1. GaN, iron–beryllium defect pair (Fe_Ga–Beᵢ), charge +1, Cs symmetry, local vibrational mode: the 2nd highest of 7: HSE06 at r2SCAN's lattice (remark: may lie within the host's longitudinal optical band) harmonic wavenumber 788 cm-1
2. H-terminated Si(100)-(2×1) (one H per dimer atom), gain peak (mostly the symmetric C-H stretch of CH3 bonded to C) in the infrared difference spectrum (after less before, reacting groups only, field normal to the surface, 20 cm-1 line width) of the step Si-H* + Ru(EtCp)(dmpd) → Si-Ru(EtCp)* + Hdmpd (dmpd = 2,4-dimethylpentadienyl), cell area 1.2 nm²: r2SCAN+rVV10 (remark: the product may have lower forms) harmonic wavenumber 3015 cm-1
3. clean p(2×2)-reconstructed Ge(100) surface with asymmetric dimers, gain peak (mostly the antisymmetric deformation of CH3 bonded to N; the lower in wavenumber of 2 such) in the infrared difference spectrum (after less before, reacting groups only, field normal to the surface, 20 cm-1 line width) of the step Hf(NMe2)4 → Hf(NMe2)3* + NMe2*, cell area 1.3 nm²: r2SCAN+rVV10 (remark: the product may have lower forms) harmonic wavenumber 1470 cm-1
4. alpha-cristobalite SiO₂ (101) surface carrying 4.9 × 10¹⁴ single silanols/cm², band of the torsion of OH bonded to Si (one mode per cell) at the reacting site after the step O-HfCl3* + iPrOH → O-HfCl2(OiPr)* + HCl (earlier: HfCl4 binds at O-H and loses Cl as HCl), cell area 1.6 nm²: r2SCAN+rVV10 (remark: such values missed their lab check in r2SCAN+rVV10; the product may have lower forms) harmonic wavenumber 537 cm-1, harmonic wavenumber with D in place of H 388 cm-1
5. InP, phosphorus–phosphorus defect pair (PIn–PIn), charge 0, C1 symmetry, local vibrational mode: the 7th highest of 15 found about its light atoms, mostly of atoms other than the defect's P and P, in a phonon gap: r2SCAN (remark: its lab check passed, but had no case like this; further local modes may be missing) harmonic wavenumber 275 cm-1
6. clean TiN(100) slab, band of the rock of CH3 bonded to Si (the 3rd highest in wavenumber of 3 such; one mode per cell) at the reacting site after the step SiMe3Cl → SiMe3* + Cl*, cell area 1.2 nm²: rev-vdW-DF2 (remark: such values missed their lab check in r2SCAN+rVV10; the product may have lower forms) harmonic wavenumber 672 cm-1
7. bare Ru(0001), band of the skeletal bend at N bonded to two C and Ru (mixed with the skeletal bend at Ru bonded to N and 9 Ru; one mode per cell) at the reacting site after the step SiH3(NiPr2) → SiH3* + NiPr2*, 1.0 nm² cell: rev-vdW-DF2 (remark: such values missed their lab check in r2SCAN+rVV10; the product may have lower forms) harmonic wavenumber 526 cm-1
8. ZnO, nitrogen–sulfur defect pair (NO–SO), charge -1, C1 symmetry, local vibrational mode: the 3rd highest of 4: PBEsol at r2SCAN's lattice (remark: its lab check passed, but had no case like this) harmonic wavenumber 617 cm-1